First-principles data

Crystal; Space group; Case; Method; Remark; Formation energy [eV]
orthorhombic Ir5CrMo2; Amm2, No. 38; neutral Cr-on-Mo antisite (next to 2 Cr, 8 Ir and 2 Mo), 32-atom cell, from the pure elements; MS0; doubtful: it includes the strain energy of another functional's geometry; 0.7